Simulation summary

At the DFT (r2SCAN) level, Sc- and V-codoped o-HfO2 (Pca2₁), Sc at 6.25% and V at 6.25% of the cation sublattice (unstressed, one Hf28Sc2V2O64 special quasi-random structure, single-domain, long axis labelled 1, positive 3 along the polarization relative to the fluorite parent phase) (remark: not checked against measurements) shows an elastic stiffness C11 of 254 GPa, an elastic stiffness C22 of 372 GPa, an elastic stiffness C33 of 379 GPa, an elastic stiffness C23 of 120 GPa, an elastic stiffness C13 of 67 GPa and an elastic stiffness C12 of 95 GPa.

According to r2SCAN+rVV10, polar orthorhombic (Pca21) Hf0.75Zr0.25O2 with Gd on 6.25% of the cation sites and compensating vacancies on 1.56% of the O sites (stress-free, one quasi-random Hf23Zr7Gd2O63 cell, single domain, axis 1 the long one and 3 along the polarization as counted from fluorite) (remark: not checked against measurements) has an elastic stiffness C11 of 380 GPa, an elastic stiffness C22 of 387 GPa, an elastic stiffness C33 of 380 GPa, an elastic stiffness C23 of 126 GPa, an elastic stiffness C13 of 116 GPa and an elastic stiffness C12 of 150 GPa.

At the r2SCAN+rVV10 level, w-ZnO:Cd with Cd at 25% of cation sites ((0001) layer biaxially strained by 0%, one quasi-random Zn36Cd12O48 structure, one polar domain) (remark: not checked against measurements) shows an elastic stiffness C11 of 186 GPa, an elastic stiffness C12 of 126 GPa, an elastic stiffness C13 of 113 GPa, an elastic stiffness C33 of 184 GPa and an elastic stiffness C44 of 30 GPa.

At the r2SCAN+rVV10 level, Y- and W-codoped o-ZrO2 (Pca2₁), Y at 6.25% and W at 3.12% of the cation sublattice (unstressed, one Zr29Y2WO64 special quasi-random structure, single-domain, long axis labelled 1, positive 3 along the polarization relative to the fluorite parent phase) (remark: not checked against measurements) shows an elastic stiffness C11 of 353 GPa, an elastic stiffness C22 of 373 GPa, an elastic stiffness C33 of 362 GPa, an elastic stiffness C23 of 121 GPa, an elastic stiffness C13 of 104 GPa and an elastic stiffness C12 of 137 GPa.

According to DFT (r2SCAN), ZrO2:Sn (Pca2₁, Sn on 6.25% of cation sites) ((111) film, -2% biaxial strain, Zr30Sn2O64 SQS cell, single domain, axis 1 = long axis, axis 3 ∥ P (fluorite reference)) (remark: not checked against measurements) has an elastic stiffness C11 of 388 GPa, an elastic stiffness C22 of 394 GPa, an elastic stiffness C33 of 376 GPa, an elastic stiffness C23 of 129 GPa, an elastic stiffness C13 of 115 GPa and an elastic stiffness C12 of 158 GPa.

At the hybrid DFT (HSE06) level, Sr- and W-codoped o-HfO2 (Pca2₁), Sr at 3.12% and W at 3.12% of the cation sublattice (unstressed, one Hf30SrWO64 special quasi-random structure, single-domain, long axis labelled 1, positive 3 along the polarization relative to the fluorite parent phase) (remark: not checked against measurements) shows an elastic stiffness C11 of 309 GPa, an elastic stiffness C22 of 397 GPa, an elastic stiffness C33 of 387 GPa, an elastic stiffness C23 of 126 GPa, an elastic stiffness C13 of 84 GPa and an elastic stiffness C12 of 119 GPa.

At the DFT (PBEsol) level, w-Zn0.67Mg0.33O:Ca with Ca at 16.7% of cation sites (zero external stress, random alloy modelled by one Zn24Mg16Ca8O48 SQS, no domain walls) (remark: not checked against measurements) shows an elastic stiffness C11 of 173 GPa, an elastic stiffness C12 of 107 GPa, an elastic stiffness C13 of 97 GPa, an elastic stiffness C33 of 132 GPa and an elastic stiffness C44 of 40 GPa.

According to hybrid DFT (HSE06), wurtzite-type Zn0.67Mg0.33O containing Sc at 12.5% of cation sites and charge-balancing cation vacancies at 6.25% of cation sites (zero external stress, random alloy modelled by one Zn23Mg16Sc6O48 SQS, no domain walls) (remark: not checked against measurements) has an elastic stiffness C11 of 172 GPa, an elastic stiffness C12 of 101 GPa, an elastic stiffness C13 of 84 GPa, an elastic stiffness C33 of 106 GPa and an elastic stiffness C44 of 48 GPa.